{"formula": "MgSc2Ir", "sg": "P4/mmm", "xc": "vdW-DF-C09", "DOS within ~0.2 eV of EF [states/eV per atom]": 0.612, "Fermi-surface average of vF [10⁵ m/s]": 3.913}
{"formula": "WNi7", "sg": "Fm-3m", "xc": "DFT (LDA)", "remark": "doubtful: it includes the strain energy of another functional's geometry", "formation energy [eV per atom]": -0.01}
{"formula": "SrLi4Ge3", "sg": "P4/mmm", "xc": "hybrid DFT (HSE06)", "remark": "without LO-TO splitting", "highest optical phonon frequency at Γ [cm⁻¹]": 362}
{"formula": "Zr2PtNiGe2", "sg": "R3m", "xc": "DFT-PBEsol", "C13 [GPa]": 101.1, "C33 [GPa]": 263.9, "C44 [GPa]": 71.06, "ν (Hill average)": 0.298, "longitudinal sound speed in the polycrystalline material [km s⁻¹]": 5.273, "transverse elastic wave velocity in the polycrystal [km s⁻¹]": 2.830}